compound, system, method, remark, "polar displacement of cations relative to anions at the film center, toward the positive surface [Å]"
vacuum-separated Hf0.5Zr0.5O2 (101) slab containing 8 cation planes and constructed from the non-centrosymmetric orthorhombic structure (space group Pca2_1), "P along c, Hf and Zr ordered on alternate planes, 3 NH substituted for as many O per 37 Å² on each face", r2SCAN+rVV10, not checked against measurements; it may have no barrier to the lower form; only metastable, 0.055